gaseous As(iPr)Cl2, name: dichloro(isopropyl)arsine
functional: PBE0-D3(BJ)//ωB97X-D3(BJ)
remark: not checked against measurements
IE_ad: 8.88 eV
adiabatic electron affinity: 1.43 eV
anion vertical detachment energy: 3.30 eV

gaseous YCl(OEt), name: chloro(ethoxo)yttrium
functional: ωB97M-V//ωB97X-D3(BJ)
remark: not checked against measurements
IE_ad: 5.88 eV

gaseous Ga(tBu)3, name: tris(tert-butyl)gallium
functional: B2GP-PLYP-D3(BJ)//ωB97X-D3(BJ)
remark: not checked against measurements
IE_ad: 7.21 eV
adiabatic electron affinity: 0.27 eV
anion vertical detachment energy: 0.90 eV

gaseous Ge(GeH3)Cl2, name: dichloro(germyl)germanium
functional: ωB97M-V//ωB97X-D3(BJ)
remark: not checked against measurements
IE_ad: 7.46 eV

gaseous SiO, name: silicon monoxide
functional: r²SCAN-D4//ωB97X-D3(BJ)
IE_ad: 11.33 eV

gaseous C4F10, name: decafluorobutane
functional: r²SCAN-D4//ωB97X-D3(BJ)
IE_ad: 11.52 eV

gaseous AlHEt, name: ethylhydridoaluminium
functional: PBE0-D3(BJ)//ωB97X-D3(BJ)
IE_ad: 6.59 eV

gaseous AsH2(NHtBu), name: (tert-butylamino)arsine
functional: ωB97M-V//ωB97X-D3(BJ)
remark: not checked against measurements; the ion is at best metastable
IE_ad: 7.91 eV

gaseous TaF5(C2H4), name: (ethylene)pentafluorotantalum
functional: r²SCAN-D4//ωB97X-D3(BJ)
remark: not checked against measurements; DFT may falsely share the charge between the ion's pieces
AIE (cation is a loosely bound fragment complex): 9.98 eV

gaseous Ph, name: phenyl radical
functional: PBE0-D3(BJ)//ωB97X-D3(BJ)
IE_ad: 8.25 eV

gaseous InCl(Me-amd), name: chloro(N,N'-dimethylacetamidinato)indium
functional: ωB97M-V//ωB97X-D3(BJ)
remark: not checked against measurements
IE_ad: 6.36 eV

gaseous ZrMeCl, name: chloro(methyl)zirconium
functional: CCSD(T)//ωB97X-D3(BJ)
remark: not checked against measurements; a ground state's spin is unsure
IE_ad: 6.66 eV
vertical electron affinity EA_v: 1.07 eV
adiabatic electron affinity: 1.22 eV

gaseous CF3CFC(O)CF(CF3)2
functional: ωB97M-V//ωB97X-D3(BJ)
remark: not checked against measurements
adiabatic ionisation potential (AIP) for forming the rearranged cation: 9.40 eV

gaseous CoO2, name: cobalt dioxide
functional: CCSD(T)//ωB97X-D3(BJ)
remark: not checked against measurements; a ground state's spin is unsure; lacks the spin-orbit correction
adiabatic ionisation potential (AIP) for forming the rearranged cation: 9.46 eV

gaseous VMe3, name: trimethylvanadium
functional: B2GP-PLYP-D3(BJ)//ωB97X-D3(BJ)
remark: not checked against measurements
adiabatic ionisation potential (AIP) for forming the rearranged cation: 6.49 eV
vertical electron affinity EA_v: 0.72 eV
adiabatic electron affinity: 1.03 eV
anion vertical detachment energy: 1.21 eV

gaseous Nb(SiH3)Cl3, name: trichloro(silyl)niobium
functional: ωB97M-V//ωB97X-D3(BJ)
remark: not checked against measurements
IE_ad: 7.72 eV

gaseous B(CH2tBu)Cl2, name: dichloro(neopentyl)borane
functional: r²SCAN-D4//ωB97X-D3(BJ)
IE_ad: 9.42 eV

gaseous Rh(acac)2, name: bis(acetylacetonato)rhodium
functional: r²SCAN-D4//ωB97X-D3(BJ)
remark: not checked against measurements; a ground state's spin is unsure
IE_ad: 7.10 eV

gaseous PH2Me, name: methylphosphine
functional: CCSD(T)//ωB97X-D3(BJ)
remark: not checked against measurements
IE_ad: 8.97 eV

gaseous NbF4(OH2), name: aquatetrafluoroniobium
functional: ωB97M-V//ωB97X-D3(BJ)
remark: not checked against measurements
IE_ad: 7.37 eV

gaseous SeCl(OiPr), name: chloro(isopropoxo)selenium
functional: PBE0-D3(BJ)//ωB97X-D3(BJ)
remark: not checked against measurements; the ion is at best metastable
IE_ad: 8.31 eV

gaseous GeFCl, name: chlorofluorogermylene
functional: B2GP-PLYP-D3(BJ)//ωB97X-D3(BJ)
remark: not checked against measurements
IE_ad: 10.69 eV
vertical electron affinity EA_v: 0.85 eV
adiabatic electron affinity: 1.10 eV
anion vertical detachment energy: 1.29 eV

gaseous GeHCl, name: chlorogermylene
functional: B2GP-PLYP-D3(BJ)//ωB97X-D3(BJ)
remark: not checked against measurements
IE_ad: 9.31 eV
vertical electron affinity EA_v: 1.07 eV
adiabatic electron affinity: 1.25 eV
anion vertical detachment energy: 1.37 eV

gaseous CHBr3, name: tribromomethane
functional: PBE0-D3(BJ)//ωB97X-D3(BJ)
remark: not checked against measurements
adiabatic ionisation potential (AIP) for forming the rearranged cation: 9.93 eV
adiabatic electron affinity: 1.17 eV
anion vertical detachment energy: 2.77 eV